Calculated properties

Calculations on Si (Fd-3m) with O on 1.56% of the Si sites (7.7×10²⁰ cm⁻³) (periodic array of neutral dopants, at the undoped r2SCAN lattice, second-lowest competing form, site symmetry -43m) with r²SCAN (remark: not checked against measurements) yield a ΔE vs. the preferred mm2-site-symmetry configuration of 0.87 eV, a ⟨dNN⟩ around O of 2.150 Å and an O off-center displacement of 0.00 Å.